[HSE06-D3(BJ)//r2SCAN+rVV10] beta-Si3N4 (0001) with 6.0 OH and 6.0 NH groups per nm², MoCl5 adsorbed, 1.50 nm² periodic slab model (remark: not checked against measurements; includes a surface proton's move; the slab has a lower form): molecular adsorption energy, E(surface + molecule) − E(surface) − E(molecule) = -1.76 eV
[rev-vdW-DF2//r2SCAN+rVV10] amorphous SiO2 with 4.1×10¹⁴ OH/cm², methoxo(methyl)bis(methylcyclopentadienyl)hafnium adsorbed on a full inhibitor layer of acetic acid (bound by AcOH + OH* → C2H3O2* + H2O; 3.4 per nm²), less one molecule per cell,, 1.45 nm² periodic slab model (remark: not checked against measurements; one patch of a glass that a learned potential made; the slab has a lower form): molecular adsorption energy, E(surface + molecule) − E(surface) − E(molecule) = -0.98 eV
[r2SCAN+rVV10] bare Ru(0001), (1-ethyl-1,4-cyclohexadiene)(ethylbenzene)ruthenium adsorbed on a full inhibitor layer of trimethoxy(propyl)silane (bound by Si(nPr)(OMe)3 → SiC6H15O3* + ½ H2; 1.9 per nm²), 1.57 nm² cell (remark: not checked against measurements): molecular adsorption energy, E(surface + molecule) − E(surface) − E(molecule) = -0.86 eV
[optB88-vdW//r2SCAN+rVV10] bare (110) face of tungsten, Mo(CO)6 adsorbed on a full inhibitor layer of benzenethiol (bound by PhSH → C6H5* + S* + ½ H2; 2.0 per nm²), less one molecule per cell,, 1.48 nm² periodic slab model (remark: not checked against measurements): molecular adsorption energy, E(surface + molecule) − E(surface) − E(molecule) = -0.67 eV